Computed values

Zr$_2$TiS$_2$Se$_4$ (space group P3m1) was studied in r2SCAN+rVV10, where its cell parameter a equals 3.678 Å, its unit-cell edge length c equals 18.08 Å, its density equals 4.783 g/cm^3 and its average nearest-neighbor distance equals 2.592 Å.
Within r²SCAN, Ta$_3$Au$_2$ (space group I4/mmm) is found to have a cell parameter a of 3.382 Å, a unit-cell edge length c of 15.38 Å, a density of 17.68 g/cm^3 and an average nearest-neighbor distance of 2.831 Å.
La$_4$IrRh$_3$Au$_2$ (space group Cm) was studied in r²SCAN, where its cell parameter a equals 8.008 Å, its lattice parameter b equals 7.884 Å, its unit-cell edge length c equals 7.629 Å, its density equals 10.37 g/cm^3, its average nearest-neighbor distance equals 2.785 Å and its conventional unit cell angle β equals 105.3 degrees.
In experiments on Cu3SbS4 (famatinite, I-42m), the density is 4.52 g/cm³ (given as specific gravity). Cu$_3$SbS$_4$ (space group P-43m) (P-43m ordered phase) was studied in r²SCAN, where its cell parameter a equals 5.372 Å, its density equals 4.721 g/cm^3 and its average nearest-neighbor distance equals 2.307 Å.
Within r²SCAN, TaNb4Ru5 (space group P2/m) (+1.6% uniaxial strain along [001]) is found to have a cell parameter a of 6.903 Å, a lattice parameter b of 3.057 Å, a unit-cell edge length c of 7.578 Å, a density of 11.06 g/cm^3, an average nearest-neighbor distance of 2.649 Å and a shortest Ta–neighbor distance in the first coordination shell of 2.646 Å.
Co$_3$Ge$_2$S$_2$ (space group R-3m) was studied in GGA-PBEsol, where its cell parameter a equals 5.107 Å, its unit-cell edge length c equals 12.30 Å, its density equals 6.923 g/cm^3, its average nearest-neighbor distance equals 2.244 Å, its shortest Co–neighbor distance in the first coordination shell equals 2.125 Å and its longest Co bond length in the first coordination shell equals 2.125 Å.
Within r²SCAN, CdIn$_4$Sb$_4$S (space group R3m) is found to have a cell parameter a of 4.573 Å, a unit-cell edge length c of 55.36 Å, a density of 5.420 g/cm^3 and an average nearest-neighbor distance of 2.743 Å.
Within GGA-PBEsol, Ag$_4$TeSe$_2$ (space group P1) (-1% uniaxial strain parallel to [100]) is found to have a cell parameter a of 5.884 Å, a lattice parameter b of 6.704 Å, a unit-cell edge length c of 8.793 Å, a density of 7.674 g/cm^3, an average nearest-neighbor distance of 2.587 Å and a shortest Te–neighbor distance in the first coordination shell of 2.665 Å.
Within r²SCAN, Al$_2$GaP$_2$As (space group I4mm) ((110)-plane biaxial strain: +1.5%) is found to have a cell parameter a of 3.641 Å, a unit-cell edge length c of 15.71 Å, a density of 4.157 g/cm^3, an average nearest-neighbor distance of 2.544 Å, a shortest P–neighbor distance in the first coordination shell of 2.537 Å and a longest P bond length in the first coordination shell of 2.610 Å.
ordered Hf$_{0.5}$Ti$_{0.5}$Fe$_2$ (space group P-3m1) was studied in r²SCAN (remark: doubtful), where its cell parameter a equals 4.920 Å, its unit-cell edge length c equals 7.973 Å, its density equals 8.935 g/cm^3 and its average nearest-neighbor distance equals 2.567 Å.
Fe$_2$Co$_3$Pt (space group P-3m1) (+1.2% uniaxial strain parallel to [0001]) was studied in GGA-PBEsol, where its cell parameter a equals 3.996 Å, its unit-cell edge length c equals 5.071 Å, its density equals 11.45 g/cm^3, its average nearest-neighbor distance equals 2.408 Å, its shortest Co–neighbor distance in the first coordination shell equals 2.354 Å and its longest Co bond length in the first coordination shell equals 2.713 Å.
ordered Mg$_{0.5}$Zn$_{0.5}$O (space group P3m1) (+1.5% uniaxial strain parallel to [11-20]) was studied in r²SCAN, where its cell parameter a equals 3.259 Å, its unit-cell edge length c equals 5.105 Å, its density equals 4.257 g/cm^3, its average nearest-neighbor distance equals 1.974 Å, its shortest Mg–neighbor distance in the first coordination shell equals 1.964 Å and its longest Mg bond length in the first coordination shell equals 1.983 Å.
Within r²SCAN, GeSi$_8$C (space group R3m) (-4.5% uniaxial strain parallel to [11-20]) is found to have a cell parameter a of 3.728 Å, a unit-cell edge length c of 46.11 Å, a density of 2.866 g/cm^3, an average nearest-neighbor distance of 2.191 Å, a shortest C–neighbor distance in the first coordination shell of 1.899 Å and a longest C bond length in the first coordination shell of 1.899 Å.
RhPd8 (space group I4/mmm) (+1.5% biaxial strain in the (001) plane) was studied in r²SCAN, where its cell parameter a equals 8.402 Å, its unit-cell edge length c equals 3.812 Å, its density equals 11.78 g/cm^3, its average nearest-neighbor distance equals 2.739 Å, its shortest Pd–neighbor distance in the first coordination shell equals 2.736 Å and its longest Pd bond length in the first coordination shell equals 2.827 Å.
Within r²SCAN, β-TiIr (space group Pm-3m) is found to have a cell parameter a of 3.108 Å, a density of 13.28 g/cm^3 and an average nearest-neighbor distance of 2.691 Å.
Within r²SCAN, CrCo (space group Pnma) (at 5 GPa) is found to have a cell parameter a of 4.270 Å, a lattice parameter b of 3.935 Å, a unit-cell edge length c of 4.935 Å, a density of 8.887 g/cm^3, an average nearest-neighbor distance of 2.401 Å and a shortest Cr–neighbor distance in the first coordination shell of 2.401 Å.